{"compound": "(10-10) ordered Ga0.5Al0.5 surface", "space_group": "R-3m", "system": "6.7 Å film", "method": "DFT-PBE", "surface formation energy [J/m^2]": 0.6}
{"compound": "(100) Co2NiCu surface", "space_group": "I4/mmm", "system": "6.9 Å film", "method": "DFT-PBE", "remark": "doubtful: it includes the strain energy of another functional's geometry", "surface formation energy [J/m^2]": 2.1}
{"compound": "(0001) α-Ga2O3 surface", "space_group": "R-3c", "system": "9.0 Å film", "method": "RPBE+D3", "remark": "doubtful: it includes the strain energy of another functional's geometry", "surface formation energy [J/m^2]": 1.8}
{"compound": "WMoN2", "space_group": "P3m1", "system": "(11-20) surface, 4.4 Å film", "method": "PET-MAD-S 1.6 (machine-learned potential)", "surface formation energy [J/m^2]": 1.4}